| Compound | Symmetry | Functional | Result |
|---|---|---|---|
| hexagonal intermetallic Sc2MoFe3 | P63/mmc, no. 194 | r²SCAN | mean Bader basin volume (Sc) 11.1 Å³; mean Bader basin volume (Mo) 20.7 Å³; mean Bader basin volume (Fe) 16.5 Å³ |
| orthorhombic MoCrAs2 (molybdenum chromium arsenide) | Imm2, no. 44 | r²SCAN | mean Bader basin volume (Mo) 15.5 Å³; mean Bader basin volume (Cr) 10.9 Å³; mean Bader basin volume (As) 18.5 Å³ |
| rhombohedral Ba2AlTaS6 (barium aluminum tantalum sulfide) | R-3m, no. 166 | r²SCAN | mean Bader basin volume (Ba) 26.4 Å³; mean Bader basin volume (Al) 4.4 Å³; mean Bader basin volume (Ta) 11.6 Å³; mean Bader basin volume (S) 27.0 Å³ |
| orthorhombic ZrGaGe (zirconium gallium germanide) | Cmcm, no. 63 | r²SCAN | mean Bader basin volume (Zr) 14.8 Å³; mean Bader basin volume (Ga) 18.8 Å³; mean Bader basin volume (Ge) 20.9 Å³ |